Task: estimate the PET-MAD-S 1.6 (machine-learned potential) result for CuHfF6 in P-1 (remark: doubtful).
Answer: cell volume per atom 13.5 Å³/atom

Q: What does PET-MAD-S 1.6 (machine-learned potential) give for Ca1 Cu3 Zn2 in Cmmm ((010) in-plane biaxial strain of -2%)?
A: The cell volume per atom is 15.3 Å³/atom.